PBEsol run on KHgBO3 in C2/c finished: net magnetic moment μ = 0.0 μ_B/atom
HSE06 run on orthorhombic BaLuCuSeS2 in Cmcm finished: net magnetic moment μ = 0.0 μ_B/atom
r2SCAN+rVV10 run on trigonal lanthanum oxytelluride in P-3m1 finished: net magnetic moment μ = 0.0 μ_B/atom
r2SCAN run on Mg(BrO3)2 in P21 finished: net magnetic moment μ = 0.0 μ_B/atom
r2SCAN run on tetragonal Ba2CaLu2O6 in I4/mmm finished: net magnetic moment μ = 0.0 μ_B/atom
HSE06 run on monoclinic Li2BeB2O5 in C2 finished: net magnetic moment μ = 0.0 μ_B/atom
r2SCAN run on cubic Rb2NbBr6Cl in Fd-3m finished: net magnetic moment μ = 0.0 μ_B/atom
r2SCAN run on cubic LiPtGa2 in Fm-3m finished: net magnetic moment μ = 0.0 μ_B/atom
r2SCAN run on cubic Ba2CrOsO6 in Fm-3m finished: net magnetic moment μ = 0.0 μ_B/atom
r2SCAN run on monoclinic Cs2TlSrBr5 in Pm finished: net magnetic moment μ = 0.0 μ_B/atom
r2SCAN run on orthorhombic YRh2B2 in Fddd finished: net magnetic moment μ = 0.0 μ_B/atom
LDA run on tetragonal Co2Si3 in P-4c2 finished: net magnetic moment μ = 0.0 μ_B/atom
PBE run on triclinic Fe3Al2Si3 in P-1 finished: net magnetic moment μ = 0.0 μ_B/atom
r2SCAN run on tetragonal VSiP in P4/nmm finished: net magnetic moment μ = 0.0 μ_B/atom
r2SCAN+rVV10 run on orthorhombic Th2BrCl7 in Imm2 finished: net magnetic moment μ = 0.0 μ_B/atom
r2SCAN+U run on tetragonal YUO4 in I41/amd (remark: the magnetic order is undecided) finished: net magnetic moment μ = 0.2 μ_B/atom